Simulation summary

[DFT (r2SCAN)] aluminium sulphide [Cc]: mean distance from S to its 2 nearest neighbours = 2.257 Å
[r2SCAN+D3(BJ)] P4SeS [P-1]: mean distance from S to its 2 nearest neighbours = 2.163 Å
[DFT (r2SCAN)] MgB2SeS3 [Cm]: mean distance from S to its 2 nearest neighbours = 1.929 Å, mean distance from Se to its 2 nearest neighbours = 2.079 Å
[hybrid DFT (HSE06)] Al4Ag4S5O3 [P1]: mean distance from S to its 2 nearest neighbours = 2.269 Å
[DFT (r2SCAN)] ordered SiSe0.5S1.5 [C2]: mean distance from S to its 2 nearest neighbours = 2.140 Å, mean distance from Se to its 2 nearest neighbours = 2.276 Å
[DFT (r2SCAN)] Cs2Al2Se3S [Pm]: mean distance from S to its 2 nearest neighbours = 2.256 Å, mean distance from Se to its 2 nearest neighbours = 2.394 Å
[DFT (r2SCAN)] MgBe2S3 [Cc]: mean distance from S to its 2 nearest neighbours = 2.129 Å
[hybrid DFT (HSE06)] Al4SeS5 [P1]: mean distance from S to its 2 nearest neighbours = 2.249 Å
[hybrid DFT (HSE06)] Ga2SeS2 [Cm]: mean distance from S to its 2 nearest neighbours = 2.297 Å, mean distance from Se to its 2 nearest neighbours = 2.379 Å
[hybrid DFT (HSE06)] Ba2Bi2O2Te2S [C2/m]: mean distance from S to its 2 nearest neighbours = 2.961 Å, mean distance from Te to its 2 nearest neighbours = 3.073 Å
[r2SCAN+rVV10] SnPdS3 [C2/m]: mean distance from S to its 2 nearest neighbours = 2.368 Å
[hybrid DFT (HSE06)] NaLi3Be2TeS3 [Cm]: mean distance from S to its 2 nearest neighbours = 2.106 Å, mean distance from Te to its 2 nearest neighbours = 2.536 Å